DFT results

| Formula | Symmetry | System | Theory | Remark | Result |
|---|---|---|---|---|---|
| Y4N2Se2S | C2/m | at 300 K | r2SCAN meta-GGA | - | median free path (heat carriers) 35 nm; median speed (heat carriers) 2.6 km/s; median lifetime (heat carriers) 12 ps |
| Ba2Cu2GaF12 | P-1 | - | r2SCAN meta-GGA | - | net magnetic moment 0.00 μB/atom |
| Zn2Fe3CrO8 | R-3m | at 300 K | r²SCAN+U | - | median free path (heat carriers) 190 nm; median speed (heat carriers) 3.6 km/s; median lifetime (heat carriers) 40 ps |
| Ba4Bi3CuO12 | Im-3m | - | r2SCAN meta-GGA | has imaginary modes | most imaginary phonon frequency -68 cm-1 |